Simulation summary

An O atom (neighbours Ga at 1.85 Å (which has 4 O), Ga at 1.86 Å (4 O), Zn at 2.00 Å (4 O); 3.36 Å from the defect) at an O vacancy (charge +2; the missing O was bonded to 2 Ga and 1 Zn; nearest metals Zn at 2.1 Å, Ga at 2.3 Å, Ga at 2.9 Å, Ga at 3.0 Å and Zn at 3.7 Å) in amorphous indium gallium zinc oxide with an atomic ratio of In:Ga:Zn = 1:2:1 was studied in LAK with a full core hole on r2SCAN geometries (remark: such values missed their lab check; a learned potential made the glass), where its O K-edge XAS onset shift vs. the same atom in the defect-free structure equals -0.23 eV and its shift in the center of gravity of the O K-edge absorption relative to the same atom without the defect equals 0.43 eV. An ordered alloy with Si substituting for 1 of 16 W atoms in wolfram in Im-3m (uncharged W15Si ordered cell, symmetry Pm-3m, pulled along [100] under uniaxial stress) was studied in r²SCAN, where its transverse strain ε⊥ orthogonal to [010] and the load under an applied tensile strain of 1% equals -0.3 %, its transverse strain ε⊥ orthogonal to [010] and the load under an applied tensile strain of 2.5% equals -0.7 %, its transverse strain ε⊥ orthogonal to [010] and the load under an applied tensile strain of 5% equals -1.4 %, its transverse strain ε⊥ orthogonal to [010] and the load under an applied tensile strain of 7.5% equals -2.2 %, its transverse strain ε⊥ orthogonal to [010] and the load under an applied tensile strain of 10% equals -3.0 % and its transverse strain ε⊥ orthogonal to [010] and the load under an applied tensile strain of 12.5% equals -3.9 %. Within rev-vdW-DF2, CH3 adsorbed on CH2CHCH2-precovered Ir(111) with 2.9 CH2CHCH2 per nm² (A = 1.03 nm²) is found to have a minimum adsorbate–surface C–Ir distance of 2.12 Å and a C–H bond length in the adsorbate of 1.10 Å. Within LAK on r2SCAN geometries, a Ga atom (bonded to 5 O; 3.84 Å from the defect) at an O vacancy holding one H (charge -1; as H on metal; the missing O was bonded to 2 Ga and 1 Zn; nearest metals Ga at 1.4 Å, Ga at 1.8 Å, Zn at 2.8 Å, Ga at 3.2 Å and Ga at 3.3 Å) in amorphous Ga-Zn oxide (Ga:Zn = 5:1) (remark: such values missed their lab check; a learned potential made the glass; metals trap two of the electrons) is found to have a ⁷¹Ga quadrupolar coupling constant C_Q of -10.8 MHz. Within LAK on r2SCAN geometries, a Zn atom (bonded to 4 O; 3.95 Å from the defect) at interstitial H (charge +1; as a hydroxyl; nearest metals Zn at 2.5 Å, Zn at 2.5 Å, Zn at 2.6 Å, Ga at 3.1 Å and In at 3.6 Å) in amorphous indium gallium zinc oxide with an atomic ratio of In:Ga:Zn = 1:3:6 (remark: such values missed their lab check; a learned potential made the glass; includes a lasting rearrangement of the glass) is found to have a C_Q(⁶⁷Zn) of -11.7 MHz. The O-P pair (interstitial O and P on Ru's site) in Ru in P63/mmc (96-site supercell, 1.67 Å apart, sharing no host neighbours, O beside 3 Ru) was studied in r²SCAN, where its relaxation volume change ΔV_rel on pairing equals -2.2 Å³, its largest displacement among the host lattice atoms equals 0.15 Å, its O Bader charge equals -1.25 e, its closest O-Ru contact equals 1.99 Å, its P Bader charge equals 0.55 e and its closest P-Ru contact equals 2.25 Å. A Cl atom (in Cl5W; bonded to W; Cl-W 2.31 Å) of reacted WCl6 (split into Cl5W (on O and Zr) and Cl (on Zr)) on pristine monoclinic ZrO2(-111) (adsorption density 0.75 nm⁻²) was studied in r2SCAN ΔSCF on r2SCAN+rVV10 geometries (remark: not checked against measurements; other products may be lower), where its initial-state contribution to the Cl 2p3/2 core-level shift relative to Cl bonded to W in gas-phase WCl6 equals -0.45 eV. Within HSE06 on r2SCAN geometries, an O atom (bonded to 2 In and 1 Zn; 2.44 Å from the defect) at an O vacancy with one H 2.7 Å away (charge -1; as H on metal; the missing O was bonded to 2 In and 1 Ga; the metals nearest to the vacant site are In at 1.5 Å, Ga at 1.7 Å, In at 2.9 Å, Zn at 3.2 Å and In at 3.3 Å) in amorphous indium gallium zinc oxide with an atomic ratio of In:Ga:Zn = 3:1:1 (remark: such values missed their lab check; a learned potential made the glass; metals trap two of the electrons, and in HSE06 such forms are almost never as stable as charge +1; includes a lasting rearrangement of the glass) is found to have a NQCC C_Q for ¹⁷O of 4.12 MHz. Within optB88-vdW//rev-vdW-DF2, the reaction TiCpCl3* → Ti(cyclo[CCHCHCHCH])Cl3* + H* on Si-terminated C54-TiSi2(111) precovered with 5.1 I per nm² (A = 1.36 nm²) (remark: the same calculation in rev-vdW-DF2 missed its lab check on clean surfaces' barriers; the barrier may be too high, as the path starts above the reactants' lowest state; the surface itself rearranges; the layer rearranges into a higher form than its reference, and a lower one may exist) is found to have an Ea from the adsorbed reactant of 1.72 eV, an apparent activation energy relative to the gas-phase reactant of 0.96 eV and a transition-state energy relative to that on the clean surface, both referenced to the gas phase of 0.63 eV. Within r2SCAN + T-matrix and Boltzmann transport, a Rh_In center in rhombohedral IGZO in R3m (ordered model, q = 0, orientational average) (remark: this method missed its lab check; the real, disordered material conducts heat much less well) is found to have a phonon thermal conductivity at room temperature and a defect density of 1 × 10¹⁷ cm⁻³ of 24.0 W m⁻¹ K⁻¹, a phonon thermal conductivity at room temperature and a defect density of 1 × 10¹⁸ cm⁻³ of 24.0 W m⁻¹ K⁻¹, a κ_lat(300 K) at a defect concentration of 1×10¹⁹ cm⁻³ of 23.9 W m⁻¹ K⁻¹, a phononic thermal conductivity at room temperature with 1 × 10²⁰ defects per cubic centimeter of 22.9 W m⁻¹ K⁻¹ and a lattice thermal conductivity κL (300 K, 1e21 defects/cm³) of 18.3 W m⁻¹ K⁻¹. Within HSE06 on r2SCAN geometries, a Zn atom (bonded to 4 O; to 5 O without the defect; 3.58 Å from the defect) at interstitial H (charge -1; as H on metal; nearest metals In at 2.0 Å, In at 2.1 Å, In at 2.8 Å, In at 3.0 Å and Zn at 3.0 Å) in amorphous In-Zn oxide (In:Zn = 2:1) (remark: such values missed their lab check; a learned potential made the glass; usually not the lowest form at this charge; includes a lasting rearrangement of the glass) is found to have a C_Q(⁶⁷Zn) of -24.9 MHz. The band of the skeletal bend at CH bonded to two C (the lower in wavenumber of 2 such; one mode per cell) at the reacting site after the step Si-H* + CoCp2 → Si-C5H5* + CoH(C5H5) on H-terminated Si(100)-(2×1) (one H per dimer atom) (simulation cell of 1.2 nm²) was studied in rev-vdW-DF2 (remark: not checked against measurements; the product may have lower forms), where its integrated IR absorption intensity per cell, polarised along the surface normal equals 0.1 km/mol. An O atom (bonded to 3 In and 1 Zn; 3.85 Å from the defect) at an O vacancy holding one H (charge +1; as H on metal; the missing O was bonded to 3 In; nearest metals In at 1.9 Å, In at 2.0 Å, In at 2.1 Å, Zn at 3.5 Å and In at 3.5 Å) in amorphous In-Zn-O with In:Zn = 5:1 was studied in HSE06 on r2SCAN geometries (remark: such values missed their lab check; a learned potential made the glass), where its NQCC C_Q for ¹⁷O equals -2.42 MHz. Within TASK on r2SCAN+rVV10 geometries, a polar Pca2_1 Hf0.5Zr0.5O2(001) slab between two RuAl(110) electrodes held at the same potential (8 cation planes thick, ordered alloy, CsCl-type RuAl strained to fit the film, abrupt single-domain model, polarization counted from cubic fluorite, with 1/2 O added and 1/2 H added for each outermost cation at its top interface, polarized toward the top interface) (remark: the same calculation in HSE06 missed its lab check) is found to have an EC − EF at the interface that the polarisation points away from of 1.96 eV, an n-type Schottky barrier with polarisation pointing towards the interface of 2.16 eV, a hole Schottky barrier height with polarization pointing away from the interface of 3.37 eV and a p-type SBH (polarization into the interface) of 3.18 eV. N(CH3)2* + SiBr2* formation from SiBr2N(CH3)2* on the (210) plane of HfSi with a terminating Si layer (unit cell edges b < c < a) was studied in r2SCAN+rVV10//rev-vdW-DF2 (remark: not checked against measurements; a bond is so stretched that an adsorbate may be little more than its pieces), where its ΔE_rxn (species adsorbed separately) equals -0.06 eV. The Ag_Cu-B_i pair in cubic copper in Fm-3m (108-site supercell, pair separation 2.93 Å, 3 common host neighbors, B coordinated by 6 Cu) was studied in PBEsol on rescaled r2SCAN geometries (remark: not checked against measurements; the lone B has another site of nearly the same energy), where its binding energy Eb (positive values indicate an attractive interaction) equals 0.100 eV. Within DD-r2SCAN, the (S_O + S_O) complex in monoclinic hafnium dioxide (charge-state-specific ground-state geometry) (remark: not checked against measurements) is found to have a lowest principal value of the force dipole tensor at defect charge q = 0 (positive when it dilates the crystal) of -3.1 eV, an intermediate eigenvalue of the elastic dipole tensor in charge state 0 (positive for lattice expansion) of 21.3 eV and a largest principal value of the elastic dipole tensor in charge state 0 (positive for lattice expansion) of 33.2 eV. Within r²SCAN, a Zn atom (bonded to 5 O; 3.17 Å from the defect) at interstitial H (charge -1; as H on metal; nearest metals Ga at 1.6 Å, In at 1.9 Å, Zn at 2.7 Å, Zn at 3.0 Å and Ga at 3.2 Å) in amorphous indium gallium zinc oxide with an atomic ratio of In:Ga:Zn = 2:1:3 (remark: such values missed their lab check; a learned potential made the glass; usually not the lowest form at this charge) is found to have a C_Q(⁶⁷Zn) of 10.2 MHz and an electric field gradient asymmetry parameter of 0.55. The (As_Si + Mg_Si) complex in 4H-carborundum (charge-state-specific ground-state geometry) was studied in r²SCAN (remark: not checked against measurements), where its minimum eigenvalue of the elastic dipole tensor P(q = -1), electron chemical potential at the VBM (positive for a defect that expands the host) equals 12.5 eV, its second-largest principal value of the elastic dipole tensor Pij at q = -1 with the Fermi level at the valence band edge (positive sign for expansion) equals 13.0 eV and its maximum eigenvalue of the elastic dipole tensor Pij for q = -1 and EF = E_VBM (positive = expansive) equals 15.0 eV. Within PBEsol, cubic ruthenium monosilicide in Pm-3m (biaxial tension, εxx = εyy, σzz = 0, z ⊥ (111)) is found to have a true stress averaged over the two in-plane directions at ε_biax = 0.8% of 2.59 GPa, a true stress averaged over the two in-plane directions at ε_biax = 2% of 6.66 GPa and a true stress averaged over the two in-plane directions at ε_biax = 4% of 13.4 GPa. Within RPBE at r2SCAN's lattice, the (C_B + H_i) complex in zinc-blende boron nitride (charge 0, C3v symmetry, local vibrational mode: the 2nd highest of 2, a bend or wag of H across its bonds to C and N, 2-fold degenerate) is found to have a harmonic wavenumber ν̃ of 1544 cm⁻¹. Pd on Al's site in wurtzite AlN in P63mc (charge -1, spin 1, about Cs symmetry) was studied in HSE06, where its net spin magnetization summed over all Al sites equals 0.07 electrons, its net spin magnetization summed over all N sites equals 0.76 electrons and its net spin magnetization summed over all Pd sites equals 1.17 electrons. A Cu_Y center in cubic yttrium(III) oxide (Y site with O coordination number 6 and average bond distance 2.28 Å, supercell moment 2 μB for charge 0, 1 μB for charge -1, metastable atomic arrangement for charge 0) was studied in HSE06 (remark: the carrier changes its orbital on the way; from an extrapolated curve; such barriers missed their lab check, and real ones can be far lower), where its classical electron trapping barrier from configuration-coordinate potential energy curves, defect charge 0 before capture equals 2.12 eV. Within ωB97M-V//ωB97X-D3(BJ), the Ti(CH3O)Cl3···CH3OH precursor complex on the gas-phase protolysis pathway to Ti(CH3O)2Cl2 + HCl (2S+1 = 1) (remark: not checked against measurements) is found to have a relative enthalpy at 298 K (vs. separated reactants) of -53.6 kJ/mol. Within TASK, interstitial O near the interface of HfO2 on GaN(0001) (3.5 Å into the amorphous HfO2 from interface 1, the Ga face, (0001), of GaN against HfO2, bonded to 3 Hf + 1 O at charge 0, bonded to 4 Hf at charge -2) (remark: one site in one model; shallow levels aren't counted; includes a wider rearrangement of the stack) is found to have a stable charge state at the VBM of GaN of 0.00 e and an equilibrium charge state with EF at the conduction band edge of GaN of -2 e. An O atom (neighbours Ga at 1.85 Å (which has 4 O), Ga at 1.88 Å (5 O), In at 2.21 Å (5 O); 3.9 Å from the defect) at an O vacancy (charge +2; the missing O was bonded to 2 In and 1 Ga; nearest metals In at 2.1 Å, In at 2.7 Å, Ga at 3.0 Å, Ga at 3.0 Å and Ga at 3.2 Å) in amorphous In-Ga-O with In:Ga = 1:1 was studied in HSE06 ΔSCF on r2SCAN geometries (remark: not checked against measurements; a learned potential made the glass; includes a lasting rearrangement of the glass; without the cell's charged background, about 0.2 eV higher per unit of positive charge), where its O 1s core-level binding energy shift relative to the O average in the defect-free film equals -0.03 eV. The (Al_Sn + Sb_Sn) complex in tetragonal rutile stannic oxide (charge-state-specific ground-state geometry) was studied in DD-r2SCAN (remark: not checked against measurements), where its relaxation volume of the defect with charge +1, electron chemical potential at the VBM equals -9.4 Å³ and its defect relaxation volume in charge state +1 at EF = E_CBM equals -0.8 Å³. the elementary step SiF2CH3* + * → CH3* + SiF2* on Pt(111) was studied in RPBE//rev-vdW-DF2, where its Ea from the adsorbed reactant equals 0.71 eV. an O vacancy holding one H in amorphous In-Hf oxide (In:Hf = 5:1) (mean over sites) was studied in HSE06 (remark: a learned potential made the glass; not checked against measurements; in r2SCAN it would probably ionise first at some sites), where its lowest activation energy for one-step transfer of H from metal to oxygen forming OH, charge +1 equals 1.23 eV and its lowest elementary-step migration energy of metal-bound H to another metal, charge +1 equals 1.19 eV. (Pb, Ta) co-doped anatase TiO2 (1 Pb_Ti + 2 Ta_Ti in 16 f.u.) (lowest in energy of the arrangements tried, cell shape and volume relaxed, space group P1, parent anatase cell axes with a ≤ b) was studied in LDA (remark: the same calculation in r2SCAN+rVV10 missed its lab check; the cell is polar, so this may be a frozen ferroelectric's response; the gap is narrow, which makes responses unsure), where its proportion of the ionic dielectric response along a arising from the soft phonon equals 0.10, its Δε_soft/ε_ion along b equals 0.34 and its fraction of the c-axis ionic permittivity due to the soft mode equals 0.13. Within PBEsol ΔSCF on HSE06 geometries, a Si atom (bonded to 3 Si at 2.35 to 2.50 Å; 2.0 Å from the defect's centre; 7.6 Å into the Si0.75Ge0.25 from the other interface) at a Si vacancy (charge -1; spin moment 1 μB; 7.6 Å into the Si0.75Ge0.25 from the interface) in a stack of heteroepitaxial Si0.75Ge0.25 on Si(001) constrained to the substrate's in-plane lattice constant (remark: atoms' shifts narrowly missed their lab check; one small model of the interface; the frozen core made Si's shifts 12% too large in test molecules) is found to have an initial-state contribution to the Si 2p core-level shift relative to the mean line position inside defect-free Si0.75Ge0.25 of 0.12 eV. Within HSE06, Co on Ga's site in GaAlSb2 in P-4m2 (an ordered alloy) is found to have a nearest-neighbour Co–Sb distance, charge state 0 of 2.59 Å, an off-center distance of the Co dopant, charge state 0 of 0.01 Å, a nearest-neighbour Co–Sb distance, charge state -1 of 2.60 Å and an off-center distance of the Co dopant, charge state -1 of 0.01 Å.